Simulation summary

SnInZr$_2$ in P4/mmm, no. 123 by PBEsol → lowest optical phonon at the zone centre (negative if imaginary) 89.51 cm⁻¹, resistivity from phonons at 300 K (in the basal plane) 14.60 μΩ cm, resistivity from phonons at 300 K (along c) 37.43 μΩ cm, electron-phonon coupling constant λ 0.394, electrons' mean free path at 300 K 7.358 nm
cubic perovskite FeBaO$_3$, +2.4% biaxial strain in the (111) plane by r2SCAN (remark: without LO-TO splitting) → highest zone-center phonon 434 cm-1
Bi$_2$OS$_2$ in P4/nmm, no. 129, +4.5% shear strain between [001] and [100] by rVV10 → lowest optical phonon at the zone centre (negative if imaginary) 23.10 cm⁻¹
MoHf$_2$N in Immm, no. 71 by HSE06 → volume 16.1 Å³/atom
Na$_2$CsBN$_2$ in I4/mmm, no. 139 by PBEsol+D3(BJ) → elastic constant C33 76.85 GPa, elastic constant C44 18.00 GPa, Poisson's ratio (Hill average) 0.297, longitudinal speed of sound in a polycrystal 4.684 km/s, transverse speed of sound in a polycrystal 2.518 km/s, elastic Debye temperature 334.2 K
SnWO5 in Cm by AM05 → formation energy -1.72 eV/atom
Cd$_2$Zn$_4$Te$_5$Se in Cm, no. 8 by HSE06 → volume 30.0 Å³/atom
Rb$_5$ClI$_4$ in Immm, no. 71 by PBEsol → volume 45.7 Å³/atom
PbSn$_3$Rh$_2$ in Fmm2, no. 42, at 6 GPa by WC → volume 19.4 Å³/atom
B$_6$Sb$_5$P in P31m, no. 157, +1.5% shear strain between [11-20] and [0001] by r2SCAN → energy relative to the unstrained cell 1.000 meV/atom, shear stress 1.270 GPa
RuMo$_2$TiN$_4$ in P$\bar{3}$m1, no. 164 by PBEsol → lowest optical phonon at the zone centre (negative if imaginary) 64.73 cm⁻¹
Tl$_3$TeBr in C2/m, no. 12 by rVV10 → lowest optical phonon at the zone centre (negative if imaginary) 15.62 cm⁻¹